Q: What does optB88-vdW//rev-vdW-DF2 give for CH3OH* dissociation to CH2OH* and H* on the Rh(111) surface at a Cp precoverage of 1.9 nm⁻² (1.57 nm² cell) (remark: the same calculation in rev-vdW-DF2 missed its lab check on clean surfaces' barriers; any barrier to entering the layer is left out)?
A: The E_TS relative to the gas-phase reactant is 0.15 eV.

Q: What does r2SCAN+rVV10//rev-vdW-DF2 give for chd* → cyclo[CH2CHCHCHCHCH]* + H* on Mo(110) at an F precoverage of 10.7 nm⁻² (1.12 nm² cell, chd: 1,3-cyclohexadiene) (remark: the same calculation in rev-vdW-DF2 missed its lab check on clean surfaces' barriers; the layer has a lower arrangement that the search missed; the layer rearranges into a higher form than its reference, and a lower one may exist; any barrier to entering the layer is left out)?
A: The E_TS relative to the gas-phase reactant is -2.32 eV.

Q: What does rev-vdW-DF2 give for the reaction NH3* → NH2* + H* on Ru(0001) precovered with 1.3 hfac per nm² (1.59 nm² cell, hfac: hexafluoroacetylacetonate) (remark: this method missed its lab check on clean surfaces' barriers; any barrier to entering the layer is left out)?
A: The E_TS relative to the gas-phase reactant is -0.09 eV.